First-principles data

GGA-PBEsol predicts that MoPtNi2 (I-4m2) (remark: without LO-TO splitting) has a highest-frequency Γ mode without LO–TO splitting of 251 cm^-1.

r²SCAN gives HfSn3O8 (P-4m2) (-0.5% uniaxial strain along [001]) (remark: without LO-TO splitting) a highest-frequency Γ mode without LO–TO splitting of 759 cm^-1.

GGA-PBEsol gives In4S2Te3Se (P1) (under biaxial strain of +2% in the (010) plane, other dimensions fixed) (remark: without LO-TO splitting) a highest-frequency Γ mode without LO–TO splitting of 322 cm^-1.

r²SCAN predicts that zinc blende magnesium selenide (F-43m) (+2.4% biaxial strain parallel to (001)) (remark: without LO-TO splitting) has a highest-frequency Γ mode without LO–TO splitting of 271 cm^-1.